First-principles data

ordered MgBr0.5I1.5 in Pm, #6 (uniaxial strain ∥ [010]: -3%) was studied in DD-r²SCANH, where its theoretical minimum direct band gap equals 5.698 eV.